{"compound": "amorphous SiO2 with 4.1 OH per nm²", "system": "reaction O-H* + O-Ge(OH)3* → (O)2Ge(OH)2* + H2O (condensation; following O-H* + GeCl4 → O-GeCl3* + HCl and then O-GeCl3* + H2O → O-GeCl2(OH)* + HCl and then O-GeCl2(OH)* + H2O → O-GeCl(OH)2* + HCl and then O-GeCl(OH)2* + H2O → O-Ge(OH)3* + HCl; the grafted Ge is bonded to one O of the surface), 1.45 nm² cell", "method": "rev-vdW-DF2//r2SCAN+rVV10", "remark": "not checked against measurements; one patch of a glass that a learned potential made", "energy barrier [eV]": 0.60}
{"compound": "Ge(001)-(2×1) with all other surface sites capped by Cl", "system": "reaction SnCl4(g) → SnCl3* + Cl* (dissociative adsorption) at the two atoms of one dimer (bare Ge and bare Ge), periodic surface cell, 2.56 nm²", "method": "rev-vdW-DF2//r2SCAN+rVV10", "remark": "r2SCAN+rVV10 missed its lab check on barriers", "activation barrier from the adsorbed state [eV]": 0.19, "ΔETS with reactants at infinite separation as reference [eV]": -0.45, "activation energy of the reverse reaction starting from an intermediate [eV]": 1.11, "overall activation energy, largest rise from any state to a later one [eV]": 0.19}